Computed values

Q: What does PBE (five facets) give for ScRh (B2) at Rh richness 1?
A: The averaged surface energy is 1.71 J/m^2, the dominant-facet area fraction is 47.7 % and the average surface stress is 1.69 N/m.

Task: estimate the PBE (five facets) result for RuAl (B2) with Al richness of 1.
Answer: averaged surface energy 1.37 J/m^2, A_{100}/A_total 89.6 %, spread of work function values 171 meV and average surface stress -1.73 N/m